Simulation summary

At the DFT (r2SCAN) level, the CoMg/a-ZrO2 interface (remark: a learned potential made the glass) shows a vacuum work function of the separated metal slab of 3.46 eV and a work per unit area to separate the interface without relaxation of 2.03 J m-2.